DFT results

Calculations on a (100)-oriented CeCuOTe surface (space group P4/nmm) (6.0 Å film) with r²SCAN yield a calculated band-gap energy of 0.40 eV.
With HSE06, we obtain for a (110) surface slab of Mg2AuAg (about 9 Å thick, with Cd for the outermost Ag) a calculated band-gap energy of 0.00 eV.
Calculations on the (11-20) surface of Pb2SnSeTe2 (space group P3m1) (11.1 Å film) with HISS+SOC yield a calculated band-gap energy of 0.82 eV.
With HSE03, we obtain for the (100) surface of AgZn2BO4 (space group I-42m) (4.7 Å film) a calculated band-gap energy of 2.28 eV.
Calculations on a sheet of HfZr2S6 (space group R-3) (1 layer) with N12-SX yield a calculated band-gap energy of 2.15 eV.
Calculations on a (11-20)-oriented FrZnAs surface (space group P-6m2) (6.4 Å film) with HSE06 yield a calculated band-gap energy of 1.47 eV.
With HSE06, we obtain for a (10-11)-oriented Zr2N2Se surface (space group P63/mmc) (6.1 Å film) a calculated band-gap energy of 1.72 eV.
With r²SCAN, we obtain for a (001)-oriented PtGeSb surface (space group P21/c) (8.8 Å film) a calculated band-gap energy of 0.00 eV.